compound & case & functional & remark & barrier to pass through the sheet from its physisorption well on the upper side [eV] \\
\hline
one He atom on free-standing monolayer h-BN with a ten-atom hole (two fused rings) whose 8 rim atoms each carry one H & the relaxed defect's two sides differ, and one is called the upper & RPBE-D3(0) on r2SCAN+rVV10 geometries & r2SCAN+rVV10 missed its lab check on the few such cases measured; partly strain, at r2SCAN+rVV10's lattice constant & 0.007 \\